Computed values

formula & space group & method & remark & electron effective mass [electron masses] \\
\hline
GaInAg2SSe3 & P1 & r2SCAN+rVV10 & - & 0.11 \\
Cd2AsI & I-42d & DFT (r2SCAN) & - & 0.11 \\
ordered Ge0.2Si0.8C & Imm2 & DFT (r2SCAN) & doubtful & 0.29 \\
ZnPb3STe3 & Amm2 & DFT (LDA) & - & 0.17 \\
GaInSSe2 & Cc & N12 & - & 0.25 \\
ZrBaN2O8 & P-3m1 & DFT (r2SCAN) & - & 0.82 \\
In2Al2PSb3 & R3m & hybrid DFT (HSE06) & - & 0.08 \\
Zn2SrF6 & C2/m & vdW-DF-cx & - & 0.55 \\
TlRb3CsBr5 & P1 & HSE12s & doubtful & 0.66 \\
LuKTe2 & R-3m & BEEF-vdW & - & 0.45 \\
SnGe2O6 & Ima2 & DFT (r2SCAN) & - & 0.34 \\
Te2P2Se & R-3m & DFT (LDA) & doubtful: the gap is so narrow that the bands may be inverted & 0.07 \\